Computed values

Task: estimate the r2SCAN+rVV10 result for chalcopyrite GaInP2 (space group I-42d).
Answer: ρ_calc 4.53 g/cc, E_hull (compound itself excluded from the hull) 11 meV per atom and crystal binding energy relative to isolated atoms 3.62 eV per atom

Q: What does r2SCAN+U+rVV10 give for Rb3Fe2Cl9 (space group P-3m1)?
A: The E_form is -1.63 eV per atom.

Task: estimate the r2SCAN meta-GGA result for tetragonal Mn2CaN2 (space group I-4m2).
Answer: V/N 13.1 Å³ per atom

Q: What does PBE force theorem, Monte Carlo give for MnNiGe (space group F-43m) (transition: Curie)?
A: The TC (magnetic force theorem) is 749 K.

Task: estimate the r2SCAN meta-GGA result for tetragonal ScFrS2 (space group I-42d).
Answer: ρ_calc 3.96 g/cc and E_hull (compound itself excluded from the hull) 80 meV per atom

Task: estimate the DFT (PBE) result for orthorhombic WBeNaN3 (space group Cmcm).
Answer: ρ_calc 6.36 g/cc, E_hull (compound itself excluded from the hull) 177 meV per atom, crystal binding energy relative to isolated atoms 5.27 eV per atom and N(EF) 0.12 per eV per atom

Task: estimate the DFT (PBE) result for tetragonal Al2ZnCo (space group P42/mnm).
Answer: V/N 15.3 Å³ per atom

Task: estimate the DD-RSH-CAM with spin-orbit coupling result for half-Heusler HfIrSb (space group F-43m).
Answer: calculated bandgap 1.49 eV